Computed values

TiTa2W3N6 (#156) by PET-OMat-S (machine-learned potential) → bulk modulus 325 GPa
Ba2CuZnO4 (#123) by SevenNet-l3i5 (machine-learned potential) → bulk modulus 58 GPa
Ti3Ir2AuGa2Al (#38) by SevenNet-0 (machine-learned potential) → bulk modulus 142 GPa
Sc4In3GaO12 (P-1) by MACE-MPA-0 (machine-learned potential) → bulk modulus 147 GPa